| crystal | space group | method | enthalpy of formation [eV per atom] |
|---|---|---|---|
| Zr4CAs | Cmc21 | r2SCAN | -0.81 |
| thorium protactinium carbide Th3PaC4 | Cm | r2SCAN | -0.32 |